| Crystal | Case | Functional | Remark | Arrhenius activation energy of the reaction from the adsorbed state (400 °C) [eV] | Log10 of the prefactor of the reaction from the adsorbed state in s⁻¹ (400 °C) | Log10 of the rate constant of the reaction from the adsorbed state in s⁻¹ (400 °C) | Log10 of the reverse rate constant in s⁻¹ (400 °C) | Arrhenius activation energy of desorption of the gaseous product (400 °C) [eV] | Log10 of the prefactor of desorption of the gaseous product in s⁻¹ (400 °C) |
|---|---|---|---|---|---|---|---|---|---|
| amorphous SiO2 surface with an OH density of 4.1 nm⁻² | reaction O-H* + MoO2Cl2 → O-MoO2Cl* + HCl at a full inhibitor layer of 2,2,6,6-tetramethyl-3,5-heptanedione (enol) (bound by Hthd + OH* → C11H19O2* + H2O; 1.4 per nm²), less one molecule per cell,, lateral cell area 1.45 nm², under 10 Pa of gas | transition-state theory on r²SCAN+rVV10 | not checked against measurements; one patch of a glass that a learned potential made; the slab has a lower form; with estimated vibrations | 0.57 | 13.2 | 9.0 | 10.4 | 0.40 | 15.6 |